DFT results

Task: estimate the r2SCAN+rVV10 result for dicarbonyl(methylcyclopentadienyl)(nitrosyl)molybdenum adsorbed on a full inhibitor layer of (dimethylamino)trimethylsilane (bound by SiMe3(NMe2) → SiC5H14N* + ½ H2; 2.0 per nm²), less one molecule per cell, on clean W(110) (1.48 nm² cell).
Answer: d(O_ads–W_surf), shortest 1.98 Å, d(N_ads–W_surf), shortest 2.05 Å, d(C_ads–W_surf), shortest 2.07 Å, z(Mo, precursor) − z(top heavy atom, undisturbed layer) -2.5 Å and Q$_{Bader}$(adsorbate) -2.78 e